Computed values

Q: What does DFT-r2SCAN give for V2Mn7Rh2Ir8 in Immm?
A: The ΔE_f is -0.47 eV atom⁻¹.

Q: What does r2SCANh give for NbTi15CuPb7O40 in Cm?
A: The ΔE_f is -2.78 eV atom⁻¹.